Calculated properties

bare Ni(111) surface, ordered monolayer of the carboxylic acid C13H23F3O2 (R-COOH → RCOO* + ½ H2, R = 12,12,12-trifluorododecyl), packing density 3.21 molecules/nm², 1 per supercell by BEEF-vdW on rev-vdW-DF2 geometries (remark: not checked against measurements; uncertain by about 0.2 μB) → change in slab spin moment due to the molecular overlayer (ferromagnetic state) 0.2 μB per molecule
bare Co(0001), ordered monolayer of the phosphonic acid C7H9O3P (R-PO(OH)2 → RPO3H* + ½ H2, R = benzyl), 4.76 molecules per nm², 2 per cell by BEEF-vdW on rev-vdW-DF2 geometries (remark: not checked against measurements; uncertain by about 0.2 μB) → change in slab spin moment due to the molecular overlayer (ferromagnetic state) -0.1 μB per molecule